{"formula": "the aqueous cleavage of the Ge-O bond of GeCl(OH)2-OGeH3 (a cluster model of GeO2) by OH⁻", "case": "3 further explicit waters, etchant at 1 mol/L, an alternative to the lowest path found, associative path", "xc": "ωB97M-V/C-PCM//B3LYP-D4", "remark": "this method missed its lab check", "Gibbs energy barrier at 25 °C (largest rise from the reactants or any minimum reached first) [kJ/mol]": 76.1}
{"formula": "cleavage by OH⁻ in water of the Si–N bond of a corner SiH-NH unit in the silicon nitride cage cluster Si4(NH)6 with its remaining corners capped by H", "case": "3 further explicit waters, etchant at 1 mol/L, associative path", "xc": "LC-ωPBE-D3(BJ)/SMD//B3LYP-D4", "remark": "this method missed its lab check; ωB97M-V's Si-N barriers are far below those from measured etch rates", "Gibbs energy barrier at 25 °C (largest rise from the reactants or any minimum reached first) [kJ/mol]": 49.1, "log10 of the Eyring rate per bond in s⁻¹ (25 °C, 1 mol/L of etchant)": 4.2}
{"formula": "aqueous cleavage of the Si-O bond of Si(SiH3)3-OH (a cluster model of silicon) by HF2⁻", "case": "3 further explicit waters, etchant at 1 mol/L, associative path", "xc": "PBE0-D3(BJ)/SMD//B3LYP-D4", "remark": "this method missed its lab check", "Gibbs energy barrier at 25 °C (largest rise from the reactants or any minimum reached first) [kJ/mol]": 59.2, "log10 of the Eyring rate per bond in s⁻¹ (25 °C, 1 mol/L of etchant)": 2.4}
{"formula": "Ge–H oxidation in Ge(SiH3)2F–H (SiGe model cluster) by HO2⁻(aq)", "case": "3 further explicit waters, etchant at 1 mol/L, multistep oxidation", "xc": "ωB97M-V/C-PCM//B3LYP-D4", "remark": "this method missed its lab check; probably too high, as this functional overestimates saddles with a long O-O bond; ωB97M-V's barriers for Ge and SiGe are far above those from measured etch rates", "Gibbs energy barrier at 25 °C (largest rise from the reactants or any minimum reached first) [kJ/mol]": 114.8, "log10 of the Eyring rate per bond in s⁻¹ (25 °C, 1 mol/L of etchant)": -7.3}
{"formula": "the aqueous cleavage of the Si-O bond of Si(CH3)(OH)2-OH (a cluster model of a low-k organosilicate) by HF", "case": "3 further explicit waters, etchant at 1 mol/L, an alternative to the lowest path found, associative path", "xc": "r2SCAN-D4/SMD//B3LYP-D4", "remark": "this method missed its lab check", "Gibbs energy barrier at 25 °C (largest rise from the reactants or any minimum reached first) [kJ/mol]": 66.7}
{"formula": "cleavage of the Si–Si bond in the Si cluster model SiHF2-SiH3 by aqueous HF2⁻", "case": "3 further explicit waters, etchant at 1 mol/L, an alternative to the lowest path found, associative path", "xc": "ωB97M-V/SMD//B3LYP-D4", "remark": "this method missed its lab check", "Gibbs energy barrier at 25 °C (largest rise from the reactants or any minimum reached first) [kJ/mol]": 63.4}
{"formula": "the aqueous cleavage of the Zn-O bond of Zn(OH)(H2O)2-OZn(OH)(H2O)2 (a cluster model of an oxide of In, Ga, Zn or Sn, such as IGZO or ITO) by HF", "case": "3 further explicit waters, etchant at 1 mol/L, an alternative to the lowest path found, a path on which the metal first binds the new group", "xc": "LC-ωPBE-D3(BJ)/SMD//B3LYP-D4", "remark": "this method missed its lab check; the metal has fewer neighbors than in many solids, so may react far more easily than its film; the metal may hold too few waters; ωB97M-V's barriers on metals are below measured ones; forms with a further bridge, which can be much lower, were left out", "Gibbs energy barrier at 25 °C (largest rise from the reactants or any minimum reached first) [kJ/mol]": 44.8}
{"formula": "acidic hydrolysis of Si(NHSiH3)2(OH)-OSiH3 (a SiON cluster model) at the Si-O bond by H3O⁺ in aqueous solution", "case": "3 further explicit waters, etchant at 1 mol/L, an alternative to the lowest path found, associative path", "xc": "ωB97M-V/C-PCM//B3LYP-D4", "remark": "this method missed its lab check", "Gibbs energy barrier at 25 °C (largest rise from the reactants or any minimum reached first) [kJ/mol]": 74.4}
{"formula": "Ge-H cleavage in GeH(GeH3)2-H by F⁻ (Ge cluster model, aqueous)", "case": "2 further explicit waters, etchant at 1 mol/L, direct path with no adduct", "xc": "LC-ωPBE-D3(BJ)/SMD//B3LYP-D4", "remark": "this method missed its lab check; ωB97M-V's barriers for Ge and SiGe are far above those from measured etch rates", "Gibbs energy barrier at 25 °C (largest rise from the reactants or any minimum reached first) [kJ/mol]": 172.0, "log10 of the Eyring rate per bond in s⁻¹ (25 °C, 1 mol/L of etchant)": -17.3}
{"formula": "the aqueous cleavage of the Si-H bond of Si(SiH3)2F-H (a cluster model of silicon) by OH⁻", "case": "3 further explicit waters, etchant at 1 mol/L, associative path", "xc": "r2SCAN-D4/SMD//B3LYP-D4", "remark": "this method missed its lab check", "Gibbs energy barrier at 25 °C (largest rise from the reactants or any minimum reached first) [kJ/mol]": 33.2, "log10 of the Eyring rate per bond in s⁻¹ (25 °C, 1 mol/L of etchant)": 7.0}
{"formula": "H3PO4-mediated Si–N bond cleavage in the Si(NH2)2F-NHSiH3 cluster model of SiN_x in water", "case": "no further explicit waters, etchant at 1 mol/L, an alternative to the lowest path found, associative path", "xc": "ωB97M-V/SMD//B3LYP-D4", "remark": "this method missed its lab check; ωB97M-V's Si-N barriers are far below those from measured etch rates", "Gibbs energy barrier at 25 °C (largest rise from the reactants or any minimum reached first) [kJ/mol]": 53.3}
{"formula": "scission by HF(aq) with HCl(aq) of the Si–N bond in the Si(NHSiH3)2(OH)-NHSiH3 cluster model of SiN_x", "case": "3 further explicit waters, etchant at 1 mol/L, its parts already together, associative path", "xc": "PBE0-D3(BJ)/SMD//B3LYP-D4", "remark": "this method missed its lab check; ωB97M-V's Si-N barriers are far below those from measured etch rates", "Gibbs energy barrier at 25 °C (largest rise from the reactants or any minimum reached first) [kJ/mol]": 40.3, "log10 of the Eyring rate per bond in s⁻¹ (25 °C, 1 mol/L of preassociated etchant)": 5.7}
{"formula": "wet-etch step in which liquid water breaks the Si-C bond of Si(OH)3-CH2SiH3 (cluster model for SiC or SiCO)", "case": "2 further explicit waters, in pure water, direct path with no adduct", "xc": "PBE0-D3(BJ)/SMD//B3LYP-D4", "remark": "this method missed its lab check", "Gibbs energy barrier at 25 °C (largest rise from the reactants or any minimum reached first) [kJ/mol]": 182.5, "log10 of the Eyring rate per bond in s⁻¹ (25 °C, in pure water)": -19.2}
{"formula": "aqueous cleavage of the Ga-O bond of Ga(OH)2(H2O)-OSn(OH)3 (a cluster model of an oxide of In, Ga, Zn or Sn, such as IGZO or ITO) by F⁻", "case": "3 further explicit waters, etchant at 1 mol/L, a path on which the metal first binds the new group", "xc": "r2SCAN-D4/SMD//B3LYP-D4", "remark": "this method missed its lab check; the metal has fewer neighbors than in many solids, so may react far more easily than its film; the metal may hold too few waters; ωB97M-V's barriers on metals are below measured ones; forms with a further bridge, which can be much lower, were left out", "Gibbs energy barrier at 25 °C (largest rise from the reactants or any minimum reached first) [kJ/mol]": 23.8, "log10 of the Eyring rate per bond in s⁻¹ (25 °C, 1 mol/L of etchant)": 8.6}
{"formula": "oxidation of the Si–H bond in the silicon cluster model Si(SiH3)F2–H by HO2⁻ in aqueous solution", "case": "3 further explicit waters, etchant at 1 mol/L, an alternative to the lowest path found, multistep oxidation", "xc": "DLPNO-CCSD(T)/CBS//B3LYP-D4 plus ωB97M-V/SMD solvation", "remark": "this method missed its lab check; rough, as a constrained structure stands in for a saddle", "Gibbs energy barrier at 25 °C (largest rise from the reactants or any minimum reached first) [kJ/mol]": 52.4}
{"formula": "the aqueous oxidation of the Si-Si bond of Si(SiH3)F2-SiH3 (a cluster model of silicon) by HOCl", "case": "3 further explicit waters, etchant at 1 mol/L, multistep oxidation", "xc": "r2SCAN-D4/SMD//B3LYP-D4", "remark": "this method missed its lab check", "Gibbs energy barrier at 25 °C (largest rise from the reactants or any minimum reached first) [kJ/mol]": 24.2, "log10 of the Eyring rate per bond in s⁻¹ (25 °C, 1 mol/L of etchant)": 8.5}
{"formula": "the aqueous oxidation of the Si-H bond of SiH3-H by H2O2", "case": "3 further explicit waters, etchant at 1 mol/L, one-step oxidation", "xc": "DLPNO-CCSD(T)/CBS//B3LYP-D4 plus ωB97M-V/SMD solvation", "remark": "this method missed its lab check", "Gibbs energy barrier at 25 °C (largest rise from the reactants or any minimum reached first) [kJ/mol]": 144.5, "log10 of the Eyring rate per bond in s⁻¹ (25 °C, 1 mol/L of etchant)": -12.5}
{"formula": "aqueous cleavage of the Si-O bond of SiF2-O in the ring SiF2O(SiH2O)3 (a cluster model of SiO2) by F⁻", "case": "3 further explicit waters, etchant at 1 mol/L, associative path", "xc": "ωB97M-V/C-PCM//B3LYP-D4", "remark": "this method missed its lab check", "Gibbs energy barrier at 25 °C (largest rise from the reactants or any minimum reached first) [kJ/mol]": 54.6, "log10 of the Eyring rate per bond in s⁻¹ (25 °C, 1 mol/L of etchant)": 3.2}
{"formula": "the aqueous cleavage of the Si-O bond of SiF3-OB(OH)2 (a cluster model of borosilicate glass) by HF2⁻", "case": "3 further explicit waters, etchant at 1 mol/L, associative path", "xc": "ωB97M-V/C-PCM//B3LYP-D4", "remark": "this method missed its lab check", "Gibbs energy barrier at 25 °C (largest rise from the reactants or any minimum reached first) [kJ/mol]": 21.1, "log10 of the Eyring rate per bond in s⁻¹ (25 °C, 1 mol/L of etchant)": 9.1}
{"formula": "aqueous cleavage of the Si-O bond of Si((CH2)3NH2)(OH)2-OSiH3 (a cluster model of a low-k film or a silane's monolayer) by water", "case": "3 further explicit waters, in pure water, an alternative to the lowest path found, associative path", "xc": "r2SCAN-D4/SMD//B3LYP-D4", "remark": "this method missed its lab check", "Gibbs energy barrier at 25 °C (largest rise from the reactants or any minimum reached first) [kJ/mol]": 62.9}
{"formula": "HO2⁻-mediated Ge–Ge bond oxidation of the Ge model cluster GeH(OH)2–GeH3 in water", "case": "3 further explicit waters, etchant at 1 mol/L, multistep oxidation", "xc": "LC-ωPBE-D3(BJ)/SMD//B3LYP-D4", "remark": "this method missed its lab check; ωB97M-V's barriers for Ge and SiGe are far above those from measured etch rates", "Gibbs energy barrier at 25 °C (largest rise from the reactants or any minimum reached first) [kJ/mol]": 112.2, "log10 of the Eyring rate per bond in s⁻¹ (25 °C, 1 mol/L of etchant)": -6.9}
{"formula": "rupture of the Si–N bond of Si(NHSiH3)3-NH2 (a molecular model of silicon nitride) by the HF2⁻ anion together with the NH4⁺ cation in water", "case": "3 further explicit waters, etchant at 1 mol/L, its parts already together, associative path", "xc": "LC-ωPBE-D3(BJ)/SMD//B3LYP-D4", "remark": "this method missed its lab check; ωB97M-V's Si-N barriers are far below those from measured etch rates", "Gibbs energy barrier at 25 °C (largest rise from the reactants or any minimum reached first) [kJ/mol]": 40.6, "log10 of the Eyring rate per bond in s⁻¹ (25 °C, 1 mol/L of preassociated etchant)": 5.7}
{"formula": "Ge–H bond-breaking reaction of GeH(SiH3)(OH)–H, a cluster model for SiGe, with OH⁻(aq)", "case": "3 further explicit waters, etchant at 1 mol/L, associative path", "xc": "ωB97M-V/C-PCM//B3LYP-D4", "remark": "this method missed its lab check; rough, as its top isn't a saddle; ωB97M-V's barriers for Ge and SiGe are far above those from measured etch rates", "Gibbs energy barrier at 25 °C (largest rise from the reactants or any minimum reached first) [kJ/mol]": 91.1, "log10 of the Eyring rate per bond in s⁻¹ (25 °C, 1 mol/L of etchant)": -3.2}
{"formula": "aqueous Si-Ge scission with F⁻ as the etching species (SiHF2-GeH3 cluster for SiGe)", "case": "3 further explicit waters, etchant at 1 mol/L, an alternative to the lowest path found, associative path", "xc": "ωB97M-V/SMD//B3LYP-D4", "remark": "this method missed its lab check; rough, as a constrained structure stands in for a saddle; ωB97M-V's barriers for Ge and SiGe are far above those from measured etch rates", "Gibbs energy barrier at 25 °C (largest rise from the reactants or any minimum reached first) [kJ/mol]": 45.8}